Calculated properties

AlBa4Mg [P4/mmm, no. 123] by HISS → bulk modulus 13 GPa
As2Co2HfZr [P-4m2, no. 115] by GGA-PBEsol → bulk modulus 170 GPa
AlC3Ge3N [Pm, no. 6] by HISS → bulk modulus 212 GPa
Al3As5BIn [R3m, no. 160] by PET-OMat-S (machine-learned potential) → bulk modulus 67 GPa
VTlF3 [Pm-3m] by GGA-PBEsol → bulk modulus 83 GPa
Al2As7Ga2In3 [R3m, no. 160] by PET-OMat-S+D3(BJ) (machine-learned potential) → bulk modulus 62 GPa
Ba2SnZn [Fm-3m, no. 225] by SevenNet-0 (machine-learned potential) → bulk modulus 19 GPa
Pd3PtSc4Zn2 [Cm, no. 8] by MACE-MPA-0 (machine-learned potential) → bulk modulus 95 GPa
Cd2MgO6Zn3 [P3m1, no. 156] by MACE-MPA-0 (machine-learned potential) → bulk modulus 106 GPa
BaCl4Sr [R-3m, no. 166] by SevenNet-l3i5 (machine-learned potential) → bulk modulus 31 GPa
AgPt4Ti5 [Pmmm, no. 47] by MACE-MPA-0 (machine-learned potential) → bulk modulus 175 GPa
Pb2Se3Sr [P-3m1, no. 164] by PET-MAD-S 1.6 (machine-learned potential) → bulk modulus 48 GPa